Simulation summary

Calculations on AlMe2Cl adsorbed on α-cristobalite SiO2(101) with 4.9 F per nm² (adsorbed without dissociation, 0.61/nm²) with r2SCAN+rVV10 yield a shortest Al_ads–F_surf bond distance of 2.12 Å and a largest change in aluminum-chlorine bond length on adsorption of 0.042 Å.